PBEsol gives As$_{4}$Fe [C2/c] a unit-cell edge length a of 5.468 angstrom, a length of lattice vector b of 11.05 angstrom, a cell length c of 11.84 angstrom, a mass per unit volume of 6.609 g/cc, a mean nearest-neighbour (NN) spacing of 2.321 angstrom and a β angle of the conventional unit cell of 91.94 °.